Crystal  Space group  Theory  Formation energy per atom [eV per atom]
Pd2Ni3  R-3m, No. 166  r²SCAN  0.07
V4AlO8  R3m, No. 160  r²SCAN+U  -2.57
Mg3BaGeN4  I4/m, No. 87  r²SCAN  -0.86
BiHf2  P4/nmm, No. 129  r²SCAN  -0.12
W2HgS4  R3, No. 146  r²SCAN+rVV10  -0.76
MnCoO4  Pmc2_1, No. 26  r²SCAN+U+rVV10  -1.28
Ti5C3O2  C2/m  r²SCAN  -1.74
LiBiSe2  P-3m1  r²SCAN+rVV10  -0.80
NiSrO3  Pnma, No. 62  r²SCAN  -1.95
MnSmSb2  P4/nmm, No. 129  r²SCAN  -0.80
MoWO6  R3, No. 146  r²SCAN+U  -2.03
Ba3(O2)4  Pmma  r²SCAN  -1.67
CuGe64  R-3m, No. 166  r²SCAN  0.03
Nb2Hf4KN9  C2, No. 5  r²SCAN  -1.49
Ag3Hg  P2/m  r²SCAN  0.02
Pd3Fe7  P-1, No. 2  r²SCAN  -0.05
Be2Pd3Ac  P6/mmm, No. 191  r²SCAN  -0.67
MoWSe2S2  Cmc2_1, No. 36  HSE06+D3  -0.78
ScBiSr2O6  P2_1/c, No. 14  r²SCAN+rVV10  -2.75
Hf2AgN  Cmcm  r²SCAN  -1.00
VAg2CsSe3S  Ama2, No. 40  r²SCAN  -0.78
D022 Mn3Ge  -  r²SCAN  -0.16
BiLuAsCl3  P-3, No. 147  r²SCAN+rVV10  -1.71
CdP2O6N2H6  P2_1, No. 4  r²SCAN+D4  -1.38
Zr8YSrC3N7  P2/m, No. 10  GGA-PBEsol  -1.54
HfZn  Pm-3m  GGA-PBEsol  -0.22
TiWC2  P63/mmc  r²SCAN  -0.60
Al2CuPN4  Pnma, No. 62  r²SCAN  -0.97
Ti2MgN  P-3m1, No. 164  r²SCAN  -1.02
Ti4GaO3  Cm, No. 8  r²SCAN  -2.03
Cd2HgS3  Cc, No. 9  r²SCAN+rVV10  -0.59
CaMg(O2)2  C2  r²SCAN  -1.89